{"formula": "RbK2ZnH5", "sg": "I4/mcm", "xc": "HSE06", "theoretical band gap [eV]": 4.5}
{"formula": "Gd7Ti8O26", "sg": "P1", "xc": "r²SCAN+U", "mean Bader charge (Gd) [e]": 2.17, "mean Bader charge (Ti) [e]": 2.34, "mean Bader charge (O) [e]": -1.30}